ωB97X-D3(BJ) predicts that gaseous OsOF3 (name: trifluorooxoosmium) has a Hirshfeld charge on the Os atom of 0.71 e, a Hirshfeld charge on the O atom of -0.15 e, a least positive Hirshfeld charge on one F atom of -0.20 e, a most positive Hirshfeld charge on one F atom of -0.18 e, a Hirshfeld spin population on the Os atom of 0.82 and a Hirshfeld spin population on the O atom of -0.07. ωB97X-D3(BJ) predicts that gaseous OsMe4⁺ (doublet, cation of: tetramethylosmium) has a Hirshfeld charge on the Os atom of 0.60 e, a Hirshfeld charge on each methyl ligand of 0.10 e, a Hirshfeld spin population on the Os atom of 0.85 and a Hirshfeld spin population on each methyl ligand of 0.04. ωB97X-D3(BJ) predicts that gaseous OsS3⁺ (doublet, cation of: osmium trisulfide) has a Hirshfeld charge on the Os atom of 0.46 e, a Hirshfeld charge on each S atom of 0.18 e, a Hirshfeld spin population on the Os atom of 0.54 and a Hirshfeld spin population on each S atom of 0.15. ωB97X-D3(BJ) gives gaseous OsF (name: osmium monofluoride) a Hirshfeld charge on the Os atom of 0.18 e, a Hirshfeld charge on the F atom of -0.18 e, a Hirshfeld spin population on the Os atom of 2.83 and a Hirshfeld spin population on the F atom of 0.17. ωB97X-D3(BJ) gives gaseous OsMe (name: methylosmium) a Hirshfeld charge on the Os atom of 0.07 e, a Hirshfeld charge on the methyl ligand of -0.07 e, a Hirshfeld spin population on the Os atom of 2.92 and a Hirshfeld spin population on the methyl ligand of 0.08. ωB97X-D3(BJ) predicts that gaseous OsOF⁻ (singlet, anion of: fluorooxoosmium) has a Hirshfeld charge on the Os atom of -0.33 e, a Hirshfeld charge on the O atom of -0.37 e and a Hirshfeld charge on the F atom of -0.30 e. ωB97X-D3(BJ) gives gaseous OsO3F2 (name: difluorotrioxoosmium) a Hirshfeld charge on the Os atom of 0.98 e, a Hirshfeld charge on each O atom of -0.18 e and a Hirshfeld charge on each F atom of -0.22 e. ωB97X-D3(BJ) predicts that gaseous OsF5⁺ (triplet, cation of: osmium pentafluoride) has a Hirshfeld charge on the Os atom of 1.14 e, a least positive Hirshfeld charge on one F atom of -0.09 e, a most positive Hirshfeld charge on one F atom of 0.02 e, a Hirshfeld spin population on the Os atom of 1.31, a lowest Hirshfeld spin population on one F atom of 0.06 and a highest Hirshfeld spin population on one F atom of 0.26. ωB97X-D3(BJ) gives gaseous OsI4 (name: osmium tetraiodide) a Hirshfeld charge on the Os atom of 0.09 e and a Hirshfeld charge on each I atom of -0.02 e. ωB97X-D3(BJ) predicts that gaseous OsH⁺ (quintet, cation of: osmium monohydride) has a Hirshfeld charge on the Os atom of 0.96 e, a Hirshfeld charge on the H atom of 0.04 e, a Hirshfeld spin population on the Os atom of 3.99 and a Hirshfeld spin population on the H atom of 0.01. ωB97X-D3(BJ) gives gaseous OsOF⁺ (singlet, cation of: fluorooxoosmium) (remark: a ground state's spin is unsure) a Hirshfeld charge on the Os atom of 1.12 e, a Hirshfeld charge on the O atom of -0.03 e and a Hirshfeld charge on the F atom of -0.09 e. ωB97X-D3(BJ) predicts that gaseous OsOF2⁻ (doublet, anion of: difluorooxoosmium) has a Hirshfeld charge on the Os atom of 0.06 e, a Hirshfeld charge on the O atom of -0.37 e, a Hirshfeld charge on each F atom of -0.35 e, a Hirshfeld spin population on the Os atom of 0.83, a Hirshfeld spin population on the O atom of 0.03 and a Hirshfeld spin population on each F atom of 0.07.